DFT results

orthorhombic La6Au5Zn in Immm, no. 71 was studied in r²SCAN, where its La 5d PDOS at EF (states/eV/La atom) equals 0.90, its La 4f PDOS at EF (states/eV/La atom) equals 0.12, its Au 5d PDOS at EF (states/eV/Au atom) equals 0.083 and its Zn 3d PDOS at EF (states/eV/Zn atom) equals 0.010.